hexagonal IrLa2Ge3 [P6/mmm] | r²SCAN+SOC | mean density of states in a window of roughly ±0.4 eV centred on E_F 0.411 states/eV per atom
tetragonal Cu3Pt2 [P4/mmm] | SCAN | mean density of states in a window of roughly ±0.4 eV centred on E_F 0.717 states/eV per atom